Mg2CdS2Se in Cmc21, (100) surface, 6.2 Å film by PBEsol -> E_surf 0.58 J m-2
GaPSe₄ in P4̄2c, no. 112, substitutional tellurium impurity at the selenium site, 1 out of 32 by r2SCAN+D3(BJ)-ATM -> ΔE_sub 0.50 eV
CoCr₂Se₄ in C2/m, no. 12, (110) facet, film 6.8 angstroms in thickness by HSE06 -> magnetization M 1.00 μB per atom
YScTe₃ in P2₁/m, no. 11, (010) facet, film 6.3 angstroms in thickness by HSE06 -> theoretical minimum vertical band gap 1.517 eV
4Hb-TaSe2 in P63/mmc, Cu substituting for Ta (site 2 of 2), 1 in 12 by r2SCAN+D3(BJ) -> length of lattice vector a 3.476 angstrom, c-axis lattice parameter 25.10 angstrom, average bond length at the dopant site (6 nearest neighbors) 2.642 angstrom, relative change in mean atomic volume 0.220 %
Y₃CBi in P4/mbm, no. 127, (100) facet, film 10.3 angstroms in thickness by PBEsol -> electronic density of states near the Fermi level (within about 0.2 eV) 0.858 states/eV per atom
CsNa2H2F in Immm, neutral F vacancy, 30-atom cell by r²SCAN -> total spin magnetic moment of the cell 1 μB, largest single-site spin moment (m_max) 0.023 μB
Nb₃V₃Mo₆Si₄ in P1, no. 1 by TASK -> electronic density of states near the Fermi level (within about 0.4 eV) 0.423 states/eV per atom
MgSc3In2 in P4/mmm by MACE-MPA-0 (machine-learned potential) -> lowest zone-centre optic mode frequency (negative when imaginary) 72.69 cm-1
Mg₃MnO₄ in Cmmm, no. 65, substitutional nickel impurity at the manganese site, 1 out of 8 by N12 (remark: doubtful: it includes the strain energy of another functional's geometry) -> ΔE_sub 0.90 eV
VWO₅ in P1, no. 1 by SCAN+rVV10 -> theoretical energy gap 0.35 eV
Hf₅ZrC₃N₃ in Amm2, no. 38, substitutional sulfur impurity at the nitrogen site (next to 5 Hf and 1 Zr), 16.7% S-doped by r²SCAN -> length of lattice vector a 4.650 angstrom, length of lattice vector b 4.649 angstrom, c-axis lattice parameter 13.98 angstrom, average bond length at the dopant site (6 nearest neighbors) 2.479 angstrom, relative change in mean atomic volume 3.801 %
ordered In₀.₅Al₀.₅As in P3m1, no. 156, (112̄0) facet, film 12.4 angstroms in thickness by r²SCAN -> theoretical minimum vertical band gap 1.534 eV
Cr₂GaC MAX phase, substitutional silver impurity at the gallium site, 1 out of 8 by PBEsol -> length of lattice vector a 2.829 angstrom, c-axis lattice parameter 12.52 angstrom, average bond length at the dopant site (12 nearest neighbors) 2.763 angstrom, relative change in mean atomic volume 0.972 %
CaPdGa2Ge in I4mm, (100) surface, 8.2 Å film by PBEsol -> E_surf 0.99 J m-2
Li2PdTeO6 in R3, neutral Pd vacancy, 40-atom cell by r²SCAN -> avg. 1NN radial relaxation around the defect (+ outward, − inward) 0.214 angstrom, displacement d_max of the most displaced host atom 0.771 angstrom
RbNiBr3 in P63/mmc by PBEsol+DMFT (remark: not the ground state) -> largest lasting magnetic moment of any d shell in the paramagnetic regime 1.878 μB, maximum instantaneous local moment of a d shell 1.911 μB
ordered In₀.₆₂₅Ga₀.₃₇₅S in Cm, no. 8 by HSE06+D3(BJ) (remark: doubtful: it includes the strain energy of another functional's geometry) -> ΔH_mix relative to GaS (P63/mmc) and InS (P63/mmc) 18.24 meV per atom
CsYZnSe₃ in Cmcm, no. 63, substitutional nitrogen impurity at the selenium site (4-fold site), 1 out of 18 by r²SCAN -> ΔE_sub 3.50 eV
Sc₄AgAl₃ in Pmmm, no. 47, neutral vacant aluminum site (site 1 of 2), 32-atom host supercell, chemical potentials taken from the elemental phases by MACE-MPA-0 (machine-learned potential) -> formation energy 1.58 eV
Ba₃In₂Bi₄, (010) surface slab, roughly 7 angstroms thick, using the ordered phase's crystallographic axes, outermost indium atoms replaced by thallium by HSE12s -> theoretical energy gap 0.00 eV
MgScZr2, (110) film, about 9 Å thick by vdW-DF2 -> electronic density of states near the Fermi level (within about 0.2 eV) 1.401 states/eV per atom
SnHf₂MoS₈ in C2/m, no. 12, neutral vacant sulfur site (next to 2 Hf and 1 Mo), 24-atom host supercell, chemical potentials taken from the elemental phases by PBEsol -> formation energy 1.69 eV
YNi₃AlB in P6/mmm, no. 191 by BEEF-vdW -> electronic density of states near the Fermi level (within about 0.4 eV) 0.617 states/eV per atom